When Cu8Ge [I4/mmm] is calculated with LDA, the electronic DOS in a window of about ±0.2 eV centered on the Fermi energy is 0.285 states/eV per atom.
When La6ZnBi2 [P-62m] is calculated with LDA, the electronic DOS in a window of about ±0.2 eV centered on the Fermi energy is 1.480 states/eV per atom.
We ran PBEsol on the Sc5RhIn4 (1 0 1) surface [P4/mmm] (film thickness 12.5 Å) and found that its electronic DOS in a window of about ±0.2 eV centered on the Fermi energy is 0.767 states/eV per atom and its maximum atom-resolved spin moment is 0.273 μB.
When the Zr4RhGe (1 0 0) surface [I422] (film thickness 9.8 Å) is calculated with r2SCAN+SOC, the electronic DOS in a window of about ±0.2 eV centered on the Fermi energy is 1.083 states/eV per atom.
When NbWS3Se [Pm] is calculated with HSE06+D3(BJ), the electronic DOS in a window of about ±0.2 eV centered on the Fermi energy is 0.296 states/eV per atom.
When the V2MoAu (0 0 1) surface [P4/nmm] (film thickness 12.3 Å) is calculated with HSE06, the electronic DOS in a window of about ±0.2 eV centered on the Fermi energy is 0.529 states/eV per atom.
When the (001) surface of Pt2Cu [Cmcm] (3.9 Å film) is calculated with r2SCAN, the electronic DOS in a window of about ±0.2 eV centered on the Fermi energy is 1.090 states/eV per atom.
We ran r2SCAN on the Hf2Au2In (1 0 1) surface [P42/mnm] (film thickness 10.2 Å) and found that its electronic DOS in a window of about ±0.2 eV centered on the Fermi energy is 0.551 states/eV per atom.